DFT results

formula, symmetry, system, functional, result
orthorhombic In4NAs3, "Pmm2, #25", ε_biax = +0.75% in the (001) plane, HSE06 hybrid DFT, DOS within ~0.2 eV of E_F 0.014 states/eV per atom
orthorhombic Fe11Si, "Cmmm, #65", FM ordering, DFT (PBEsol), cell volume per atom 11 Å³/atom
Li6AsSb, P-6m2, -, DFT-LDA, m_h* (harmonic average over directions) 0.422 m0; polycrystalline shear modulus in the Voigt-Reuss-Hill approximation 28.93 GPa; aggregate Young's modulus Y (VRH) 68.12 GPa; stiffness matrix element C11 87.38 GPa; stiffness matrix element C12 21.02 GPa
tetragonal Ti4N3, "I4/mmm, #139", -, GFN1-xTB (tight binding), cell volume per atom 10 Å³/atom